LDA run on Ti₄MoIr₃ (100) surface (I4/mmm, tetragonal), film thickness 6.6 Å (remark: doubtful: it includes the strain energy of another functional's geometry) finished: surface energy γ = 2.92 J/m2
PBEsol run on iridium sesquisulfide (Ir₂S₃) (Pbcn, orthorhombic), (010) face, film thickness 6.0 Å finished: surface energy γ = 1.43 J/m2